## ordered Mg0.2Zn0.8Te in I-4m2, no. 119
r2SCAN+D4 results
mean atomic volume: 29 Å³/atom

## Na4Au2PAs in Amm2, no. 38
PBEsol+D3(BJ)-ATM+SOC results
lowest ω_opt(Γ) (< 0 if imaginary): 56.22 cm^-1